We ran DFT (LDA) on the neutral point defect H_{i} in β-Si3N4 (supercell of 28 atoms, under silicon-rich conditions) (remark: doubtful: it includes the strain energy of another functional's geometry) and found that its E_f is 3.16 eV.